DFT results

Ba3Sr2Al5Sn in P-6m2; r2SCAN meta-GGA; DOS(E_F) (with SOC): 0.41 per eV per atom